Calculated properties

Q: What does r2SCAN meta-GGA give for monoclinic AlGe (Cm, no. 8)?
A: The ε2 at 3 eV excluding the intraband (Drude) term is 24 and the ε2 at 5 eV excluding the intraband (Drude) term is 8.0.

Q: What does r2SCAN meta-GGA give for tetragonal La₂MnRh₃Ge₄ (P-4m2, no. 115)?
A: The stiffness matrix element C11 is 193 GPa, the stiffness matrix element C12 is 81.4 GPa, the stiffness matrix element C13 is 85.9 GPa, the stiffness matrix element C33 is 155 GPa, the stiffness matrix element C44 is 75.0 GPa and the stiffness matrix element C66 is 75.3 GPa.

Task: estimate the r2SCAN meta-GGA result for hexagonal Y₆IrGe₂ (P-62m, no. 189).
Answer: d ln μ/d ln V of the magnetic moment μ 0.02 and bulk modulus B 72.2 GPa

Task: estimate the r2SCAN meta-GGA result for monoclinic TiFe₂Pd₈ (C2/m, no. 12).
Answer: average QTAIM charge of Ti 1.59 e, average QTAIM charge of Fe 0.77 e and average QTAIM charge of Pd -0.39 e

Q: What does r2SCAN meta-GGA give for YSc3 (P63/mmc)?
A: The magnetic moment at the Y site is 0.33 μ_B and the magnetic moment at the Sc site is 0.47 μ_B.

Task: estimate the r²SCAN+rVV10 result for monoclinic C₆H₅N₅ (Cc, no. 9).
Answer: stiffness matrix element C44 29.5 GPa, stiffness matrix element C55 14.7 GPa, stiffness matrix element C66 8.6 GPa, stiffness matrix element C15 -1.7 GPa, stiffness matrix element C25 16.0 GPa and stiffness matrix element C35 17.6 GPa

Task: estimate the r2SCAN meta-GGA result for orthorhombic Pd₃Au₅ (Cmmm, no. 65).
Answer: ρλ along the worst axis 11.7 ×10⁻¹⁶ Ω m²

Task: estimate the r2SCAN meta-GGA result for monoclinic La₂IrAuGa (P2₁/m, no. 11).
Answer: L* 76, CIELAB a* 0.00, b* value 4 and CIELAB chroma 4

Task: estimate the r2SCAN meta-GGA result for Zr3SnP (Cmcm).
Answer: total DOS at the Fermi energy calculated with SOC 0.60 per eV per atom

Q: What does HSE06 hybrid DFT give for monoclinic Ca₂RuNbO₆ (P2₁/m, no. 11)?
A: The theoretical band-gap energy is 1.44 eV.

Task: estimate the r2SCAN meta-GGA result for 99Ru Mössbauer spectroscopy of tetragonal Nb₂RuPtSn₂ (I-42d, no. 122).
Answer: Ru isomer shift relative to Ru metal -0.07 mm/s, Ru quadrupole interaction eQV_zz 0.09 mm/s, electric field gradient (EFG) Vzz at ruthenium nuclei 1.10 ×10²¹ V/m² and EFG asymmetry parameter η at the Ru site 0.00

Q: What does r2SCAN meta-GGA give for tetragonal TaRhPd₆ (I4/mmm, no. 139)?
A: The average QTAIM charge of Ta is 1.68 e, the average QTAIM charge of Rh is -0.40 e and the average QTAIM charge of Pd is -0.21 e.

Q: What does r²SCAN+rVV10 give for orthorhombic SrBi₃ (Immm, no. 71)?
A: The real part of the dielectric constant at a wavelength of 633 nm is -11 and the imaginary permittivity ε″ at 633 nm is 25.

Task: estimate the r²SCAN+U result for orthorhombic CaIn₂CrF₆ (Pmmn, no. 59).
Answer: effective hole mass along the crystallographic c axis 17 m0, a-axis hole mass mh,a 19 m0 and hole effective mass along the b axis 24 m0

Task: estimate the r²SCAN + SOC result for trigonal CsTlThCl₆ (P-31c, no. 163).
Answer: valence-band spin splitting 0.00 meV, coefficient α of the SOC-induced valence-band spin splitting 0.00 eV Å, conduction-band spin splitting Δc 0.00 meV and coefficient α of the linear-in-k spin splitting in the conduction band 0.00 eV Å

Task: estimate the r2SCAN meta-GGA result for tetragonal Ti₅TaPt₂ (P-4m2, no. 115).
Answer: average QTAIM charge of Ti 1.02 e, average QTAIM charge of Ta 0.22 e and average QTAIM charge of Pt -2.66 e

Q: What does r2SCAN meta-GGA give for orthorhombic Fe₂NiB (Pnma, no. 62)?
A: The average QTAIM charge of Fe is 0.39 e, the average QTAIM charge of Ni is -0.11 e and the average QTAIM charge of B is -0.68 e.

Task: estimate the r²SCAN+U result for monoclinic CuCoRhF₆ (Pc, no. 7).
Answer: average atomic basin volume of copper from Bader analysis 10.0 Å³, average atomic basin volume of cobalt from Bader analysis 9.4 Å³, average atomic basin volume of rhodium from Bader analysis 13.7 Å³ and average atomic basin volume of fluorine from Bader analysis 12.5 Å³

Task: estimate the r²SCAN+rVV10 result for monoclinic Al₂SnBr₈ (C2/m, no. 12).
Answer: electron effective mass mn* (density of states) 1.4 m0, effective density of states in the conduction band at 300 K 4.3e+19 cm⁻³, E_CB2 − E_CB1 0.31 eV, effective mass of holes 2.8 m0, DOS effective mass m*_DOS (holes) 5.5 m0 and Nv at 300 K 3.3e+20 cm⁻³

Task: estimate the HSE06 hybrid DFT result for Cu3Mg(OH)6Cl2 (R-3m).
Answer: theoretical band-gap energy 3.96 eV

Q: What does r2SCAN meta-GGA give for cubic La₆Al₂C (Fm-3m, no. 225)?
A: The d ln μ/d ln V of the magnetic moment μ is 0.72 and the bulk modulus B is 39.6 GPa.

Q: What does r2SCAN meta-GGA give for tetragonal HfVPt₆ (P4/mmm, no. 123)?
A: The abs(m_spin) on V (SOC) is 1.69 μ_B and the net spin magnetisation including spin-orbit coupling is 1.55 μB per formula unit.

Q: What does r2SCAN meta-GGA give for Ba3Sr2Ca4 (C2/m)?
A: The N_5d(EF) of Ba in states/(eV·Ba atom) is 0.89, the N_4d(EF) of Sr in states/(eV·Sr atom) is 0.77 and the N_3d(EF) of Ca in states/(eV·Ca atom) is 0.45.

Q: What does r2SCAN meta-GGA give for orthorhombic Sc₂Ag (Cmcm, no. 63)?
A: The average QTAIM charge of Ag is -1.81 e.